| compound | space group | functional | result |
|---|---|---|---|
| rhombohedral Pb₅C₄Ge | R3m, rhombohedral | PBEsol | density of states within about 0.2 eV of the Fermi level 0.193 states/eV per atom |
| trigonal Ga₆AsSb₅ | P3m1, trigonal | SevenNet-0 (machine-learned potential) | elastic constant C44 15.56 GPa; Poisson's ratio (Hill average) 0.322; Vickers hardness (empirical estimate) 2.603 GPa; longitudinal speed of sound in a polycrystal 3.531 km/s; transverse speed of sound in a polycrystal 1.809 km/s; elastic Debye temperature 196.5 K |